DFT results

Within r2SCAN meta-GGA, Al-site B at a perfect 60° dislocation with Al core in AlAs (aluminum arsenide) (F$\bar{4}$3m) (Burgers vector 1/2⟨110⟩, line along ⟨110⟩, glide plane (111), core structure: glide set, with a 5/7 ring and a single period, one defect per 16.1 Å of line) is found to have a d$_{min}$(B–X) in bulk, X = any neighboring atom, charge state 0 of 2.17 Å, a Löwdin charge of B in the bulk, charge state 0 of -0.33 e and a ΔV$_{rel}$ (bulk, q = 0) of -20.9 Å^3.